DFT results

[r2SCAN] amorphous In-Ga-Zn oxide (In:Ga:Zn = 2:1:2), Zn atom (bonded to 4 O; 3.50 Å from the defect) at interstitial H (charge -1; as H on metal; nearest metals In at 1.9 Å, In at 2.0 Å, Zn at 3.1 Å, Zn at 3.3 Å and Zn at 3.5 Å) (remark: not checked against measurements; a learned potential made the glass; usually not the lowest form at this charge; includes a lasting rearrangement of the glass; without the cell's charged background, about 0.2 eV higher per unit of positive charge; with the core hole its sign may differ): initial-state contribution to the Zn 1s binding energy shift from the average over Zn atoms in the defect-free film = -0.63 eV, initial-state zinc 1s core-electron binding energy minus that of the same atom without the defect = -0.07 eV
[ωB97M-V without VV10//ωB97X-D3(BJ)] gaseous AlH(iPr), name: hydrido(isopropyl)aluminium: dipole moment = 0.86 D
[LAK ΔSCF on r²SCAN geometries] amorphous ternary oxide containing gallium and zinc in a mole ratio of 1 to 1, O atom (of those within 4 Å) whose 1s level changes most at an O vacancy (charge +2) (remark: not checked against measurements; a learned potential made the glass; without the cell's charged background, about 0.2 eV higher per unit of positive charge; some sites include a lasting rearrangement of the glass): avg. ΔBE(O 1s) (8 sites, vs. mean O BE of the defect-free film) = 0.61 eV, O 1s binding energy minus its mean over O atoms in the defect-free film, lowest of 8 sites = -1.04 eV, O 1s BE shift vs. the defect-free film's O mean (highest of 8 sites) = 1.36 eV
[a collision-limit estimate on CCSD(T)//PBE0-D3(BJ)] gas-phase reaction TiF4(NMe3) → TiF4 + NMe3 (remark: not checked against measurements): log10 of the upper limit to the high-pressure-limit rate constant (s⁻¹) at 200 °C = 6.8, log10 of the upper limit to the high-pressure-limit rate constant (s⁻¹) at 300 °C = 8.8, log10 of the upper limit to the high-pressure-limit rate constant (s⁻¹) at 400 °C = 10.2
[HSE06] quartz (silicon dioxide) (space group #154), Pt_{Si} center, q = 0, S = 1, approximate C2 symmetry: sum of O atomic spin populations = 0.96 electrons, sum of Pt atomic spin populations = 1.03 electrons, sum of Si atomic spin populations = 0.01 electrons
[HSE06 on r²SCAN geometries] amorphous InGaZnO4 generated with a cooling rate of 3 K/ps, Zn atom (bonded to 4 O; 3.99 Å from the defect) at interstitial H (charge -1; as a hydroxyl; nearest metals Zn at 2.3 Å, Zn at 2.5 Å, In at 2.6 Å, In at 2.6 Å and Ga at 3.0 Å) (remark: such values missed their lab check; a learned potential made the glass; it may ionize in a larger cell; metals trap two of the electrons, and in HSE06 such forms are almost never as stable as charge +1): ⁶⁷Zn quadrupole coupling C_Q (eQV_zz/h) = -25.3 MHz
[HSE06-D3(BJ)//r²SCAN+rVV10] AgCl(100), reaction Ag(CF3COO)* → Ag vacancy + Ag(CF3COO)(g) at a top Ag atom (originally bonded to 4 Cl), 1.81 nm² cell (remark: not checked against measurements; the whole slab distorted, so it may not be the real surface): etch product desorption energy = 2.55 eV
[r²SCAN-D4//ωB97X-D3(BJ)] intermediate of the gas-phase ligand exchange Mo(CH2CHCH2)Cp(CO)2 + AlH3 → MoHCp(CO)2 + AlH2(CH2CHCH2), 2S+1 = 1, both reactant-side and product-side bonds present (remark: not checked against measurements): enthalpy at 298 K with respect to the infinitely separated reactants = -54.7 kJ/mol
[PBEsol] Pca21-phase Hf0.5Zr0.5O2 with germanium on 6.25% of its cation sites and charge-uncompensated vacancies on 3.12% of its O sites, σ = 0, one Hf15Zr15Ge2O62 SQS supercell, coherent polarization reversal with polar/spacer layer exchange (remark: not checked against measurements): energy barrier to polarisation reversal, ΔEb = 56.5 meV per formula unit, energy of the switched state relative to the initial state, with the dopant sites unchanged = 38.9 meV per formula unit, Ps along c (ΔP/2) = 44.5 μC/cm2
[HSE06] wurtzite Al0.75Sc0.25N with La on 16.7% of the cation sites, stress-free, one quasi-random Al28Sc12La8N48 cell (remark: the same calculation in r2SCAN+rVV10 missed its lab check): optical dielectric constant normal to the c-axis = 5.30, optical dielectric constant along the c-axis = 5.41
[ωB97M-V/SMD//B3LYP-D4 with 12 explicit outer waters] aqueous [Ru(C10H12N2O8)(H2O)]⁻, octahedral, doublet, ligand bound by 2 amine N and 3 carboxyl O; ligand, in any protonation state: ethylenediaminetetraacetate (remark: a structure keeps a stray imaginary mode): net intrinsic atomic orbital charge of the outer-sphere water molecules = -0.39 e
[transition-state theory on optB88-vdW//r²SCAN+rVV10] AlN(0001) with 3/4 ML NH2 and 1/4 ML NH3 on the top-layer Al atoms, reaction N-H* + Hf(MeCp)2Me(OMe) → N-Hf(MeCp)2Me* + MeOH (with that N pulled off the surface, so that the unit has no bond to the surface; Hf(MeCp)2Me(OMe) = methoxo(methyl)bis(methylcyclopentadienyl)hafnium), A = 1.00 nm², P = 10 Pa (remark: r2SCAN+rVV10 missed its lab check on sticking probabilities; a higher saddle may lie on the way; the polar slab has an unscreened field; with estimated vibrations): log10 of the surface reaction rate constant relative to the adsorbed state, k in s⁻¹, T = 250 °C = -9.2
[ωB97M-V//ωB97X-D3(BJ)] gas-phase electron-impact dissociative ionization e + TiF3(NH3) → TiF3⁺ + NH3 + 2e (remark: not checked against measurements): 0 K thermochemical limit for the reaction = 10.49 eV
[r²SCAN+rVV10//rev-vdW-DF2] single-atom O adsorbate on the Ni(111) facet (remark: the same calculation in rev-vdW-DF2 missed its lab check): formation energy with H2O(g) and H2(g) as reference states = -0.16 eV
[rev-vdW-DF2//r²SCAN+rVV10] a-Ta2O5 with an OH site density of 4.7 sites/nm², reaction Ru(tmm)(CO)3 → Ru(tmm)(CO)2* + CO (Ru(tmm)(CO)3 = tricarbonyl(trimethylenemethane)ruthenium) at a full inhibitor layer of (dimethylamino)trimethylsilane (bound by SiMe3(NMe2) + H* → SiC3H9* + C2H7N; 3.9 per nm²), less one molecule per cell,, cell footprint 1.27 nm² (remark: not checked against measurements; one patch of a glass that a learned potential made; the slab has a lower form): ETS − E(separated reactants) = 1.74 eV, energy barrier with respect to the adsorbed state = 2.21 eV, change in transition-state energy due to the inhibitor (inhibited − uninhibited, most favorable site on each) = 0.86 eV, energy of the adsorbed products relative to the separated reactants = 1.53 eV, reaction energy including product desorption, relative to the separated reactants = 1.54 eV
[r²SCAN+rVV10] bare α-Al2O3(0001), surface Al atom (bonded to 5 O; 0.6 Å below the adsorbate-free surface's top heavy atom) beside reacted Ta(NMe2)5 (split into C8H24N4Ta (on Al and O) and C2H6N (on Al)), coverage 0.73 per nm² (remark: other products may be lower): shortest Al–O bond length = 1.73 Å, maximum Al–O bond length = 2.26 Å
[ωB97M-V//ωB97X-D3(BJ)] gaseous Si(OH), name: hydroxosilicon (remark: not checked against measurements): vertical ionization energy = 6.80 eV, IP_ad = 6.42 eV, EA_vert = 0.21 eV, adiabatic electron affinity = 0.31 eV, vertical detachment energy (VDE) of the anion = 0.42 eV
[harmonic transition-state theory on RPBE//rev-vdW-DF2] CH3NHCH2(ads) → CH3NHCH(ads) + H(ads) on the Co(0001) surface: log10(kf/s⁻¹) at 200 °C = 8.1, log10(kf/s⁻¹) at 300 °C = 9.0, log10(kf/s⁻¹) at 400 °C = 9.6, log10 of the reverse rate constant in s⁻¹ at 300 °C, per site at unit coverages = 8.1
[PBEsol ΔSCF on r²SCAN geometries] tungstenite (tungsten disulphide) (space group #194), Mo_{W} center, 2H polytype, at the measured lattice, charge 0, atom: S with 1 Mo at 2.40 Å and 2 W at 2.40 Å, 2.4 Å from the defect (remark: such values missed their lab check, which had only other elements): EB(S 2p) − EB(S 2p, perfect crystal) = -0.05 eV
[a collision-limit estimate on ωB97M(2)//PBE0-D3(BJ)] the gas-phase reaction GaMe3(OH2) → GaMe3 + H2O (remark: not checked against measurements; at the collision or kT/h limit): log10 of the upper limit to the high-pressure-limit rate constant (s⁻¹) at 400 °C = 13.1
[r²SCAN+rVV10] freestanding (011)-oriented Hf0.5Zr0.5O2 thin film 8 cation layers thick, cut from the ferroelectric orthorhombic Pca2_1 phase, c as the polar axis, Hf and Zr alternating plane by plane, 37 Å² slab cell carrying 1 added Cl⁻ on its positive face and the same number of added H⁺ on its negative face (remark: not checked against measurements): mean cation–anion bond length in cation layer 7 (numbered from the positively polarized face) = 2.146 Å, mean cation–anion bond length in cation layer 8 (numbered from the positively polarized face) = 2.087 Å
[ωB97M-V//ωB97X-D3(BJ)] gaseous BCl(NMe2)⁻, anion of: chloro(dimethylamido)boron: ground state multiplicity M = 1
[HSE06 on r²SCAN geometries] zinc(II) selenide (space group #216), F on Se's site at the coherent twin boundary on (111), twinned by rotation, not reflection, net charge +1 (remark: not checked against measurements): dopant segregation energy at the site closest to the fault plane, taken from the side of the polar fault with the lower dopant energy, negative values meaning segregation is favored = -0.016 eV
[rev-vdW-DF2//r²SCAN+rVV10] amorphous Si3N4 surface with 4.3 NH2 nm⁻² and 4.3 NH nm⁻², reaction N-H* + HfCl4 → N-HfCl3* + HCl at a full inhibitor layer of methanesulfonic acid (bound by MeSO3H + NH2* → CH3SO3* + NH3; 3.4 per nm²), less one molecule per cell,, cell footprint 1.16 nm² (remark: not checked against measurements; an unconfirmed saddle; its edge-sharing tetrahedra may be unusually reactive; one patch of a glass that a learned potential made; the slab has a lower form): ETS − E(separated reactants) = 0.25 eV, energy barrier with respect to the adsorbed state = 1.26 eV, change in transition-state energy due to the inhibitor (inhibited − uninhibited, most favorable site on each) = 1.32 eV
[DD-PBE0 on HSE06 geometries] wurtzite gallium(III) nitride, H_{i}–V_{Ga} complex, charge 0, spin 1, about Cs symmetry, nucleus: Ga with 4 N at 1.88 to 1.99 Å, 3.29 Å from the atom with the most spin, mean of 2 alike: nuclear quadrupole coupling constant (NQCC) of gallium-69 = -21.4 MHz, N↑ − N↓ in the atom's Voronoi cell = -0.002 electrons
[r²SCAN on r²SCAN+rVV10 geometries] 1 ML H(fcc)/Ru(0001), P atom (bonded to 3 H, and to Ru of the surface) of intact adsorbed PH3, adsorbate coverage of 0.99 per nm²: ground-state Bader charge of P = 1.68 e, Bader atomic charge q(P) in the core-hole final state, hole charge counted = 0.36 e, change in adsorbate Bader electron population from the ground state to the core-hole state (overestimates electron transfer) = 0.75
[ωB97M-V//ωB97X-D3(BJ)] gaseous TaCl5(NCMe), name: (acetonitrile)pentachlorotantalum: Ta 5d weight in the excess-electron MO of the relaxed anion = 65 %, Cl 3p weight in the excess-electron MO of the relaxed anion = 23 %, C 2p weight in the excess-electron MO of the relaxed anion = 5 %, proportion of the additional electron's orbital in the relaxed negative ion not described by the free atoms' occupied shells = 7 %, root-mean-square orbital radius r_rms of the excess electron (relaxed anion) = 1.9 Å
[r2SCAN] layered hexagonal GaN co-doped with 25 cat% Zn and 25 cat% Si, held flat, σ = 0, single SQS configuration, Ga24Zn12Si12N48 (remark: not checked against measurements): ΔE relative to wurtzite = 500.8 meV per formula unit
[r²SCAN on HSE06 geometries] cubic gallium(III) arsenide, V_{Ga}–O_{As} complex, charge -1, spin 1/2, about Cs symmetry, nucleus: As with 4 Ga at 2.45 to 2.47 Å, 4.16 Å from the atom with the most spin, mean of 2 alike, the higher in isotropic coupling's size of 2 such (remark: the isotropic part lacks core polarization; in a test radical the isotropic part was over 25% off the all-electron value): ⁷⁵As isotropic hyperfine coupling constant a_iso = 13.0 MHz, ⁷⁵As dipolar hyperfine coupling A_dip (A∥ = A_iso + 2A_dip) = 10.6 MHz
[r²SCAN ΔSCF] amorphous In-Ga oxide (In:Ga = 1:5), In atom (with a share of the trapped electrons; neighbours O at 2.23, 2.43, 2.44 and 2.44 Å; nearest metal Ga at 3.04 Å; 2.01 Å from the defect) at an O vacancy holding one H (charge -1; as H on metal; the missing O was bonded to 1 In and 2 Ga; nearest metals Ga at 1.9 Å, In at 2.0 Å, Ga at 2.4 Å, Ga at 3.4 Å and Ga at 3.6 Å) (remark: not checked against measurements; a learned potential made the glass; metals trap two of the electrons, and in HSE06 such forms are almost never as stable as charge +1; without the cell's charged background, about 0.2 eV higher per unit of positive charge): EB(In 3d) − ⟨EB(In 3d, defect-free film)⟩ = -0.62 eV
[LDA] monoclinic (P21/c) ZrO2 with La on 6.25% of the cation sites, Gd on 6.25% of the cation sites and compensating vacancies on 3.12% of the O sites, stress-free, one quasi-random Zr28La2Gd2O62 cell: mean static k value at fixed strain = 20.1, smallest eigenvalue of the static εr tensor at zero strain change = 17.3, intermediate principal static dielectric constant at constant strain = 20.6, highest principal component of the static clamped-strain permittivity = 22.4
[HISS] zinc-blende SiGe (space group F-43m), Sb on Si's site next to interstitial H, an ordered alloy, net spin 0 μB at charge +2 and 1 μB at charge +1, in a metastable form at charge +1 (remark: one charge is never the lowest (negative U); the pair isn't bound at some charges; such values missed their lab check): free-to-bound emission linewidth at 0 K (electron capture in charge state +2) = 0.09 eV, PL band width W(0 K) for hole capture by the +1 state = 0.11 eV